First-principles data

With ωB97M-V//ωB97X-D3(BJ), we obtain for gaseous GaMe(PH3) (name: methyl(phosphine)gallium) a Ga 4s contribution to the hole orbital after ionisation without geometry relaxation of 31 %, a C 2p contribution to the hole orbital after ionisation without geometry relaxation of 31 %, a Ga 4p contribution to the hole orbital after ionisation without geometry relaxation of 26 %, a portion of the vertically ionised orbital falling outside the shells occupied in the free atoms of 5 % and an RMS radius of the vertically ionized orbital of 1.9 angstrom.

With ωB97M-V//ωB97X-D3(BJ), we obtain for gaseous GaMeCl (name: chloro(methyl)gallium) a Ga 4s contribution to the hole orbital after ionisation without geometry relaxation of 31 %, a Ga 4p contribution to the hole orbital after ionisation without geometry relaxation of 26 %, a C 2p contribution to the hole orbital after ionisation without geometry relaxation of 17 %, a Cl 3p contribution to the hole orbital after ionisation without geometry relaxation of 13 %, a portion of the vertically ionised orbital falling outside the shells occupied in the free atoms of 7 % and an RMS radius of the vertically ionized orbital of 1.9 angstrom.